{"formula": "Ru2CsAs2", "sg": "#139", "case": "neutral antisite Ru on the As sublattice, 25-atom supercell", "xc": "r²SCAN", "mean radial displacement of the defect's first coordination shell (positive outward) [angstrom]": 0.041, "maximum change in position of a host atom [angstrom]": 0.081}
{"formula": "Zn5Sc6Si", "sg": "#65", "case": "(010) slab, 21.0 Å slab", "xc": "r²SCAN", "surface energy per unit area [J/m²]": 1.48}
{"formula": "FeZr6Si2", "sg": "#157", "case": "neutral missing Si atom, 27-atom simulation cell, with respect to the elemental phases", "xc": "HSE06", "remark": "doubtful: it includes the strain energy of another functional's geometry", "E_form [eV]": 3.60}
{"formula": "Zr5ScN6", "sg": "#12", "case": "C replacing N (site 1 of 2), substituted fraction x = 1/18", "xc": "SevenNet-l3i5 (machine-learned potential)", "substitutional energy [eV]": 1.55}